Compound & Symmetry & Case & Functional & Theoretical energy band gap [eV] \\
\hline
(100)-oriented monoclinic Sc$_{5}$Fe surface & C2/m, monoclinic & 20.4 Å slab & hybrid DFT (HSE06) & 0.0 \\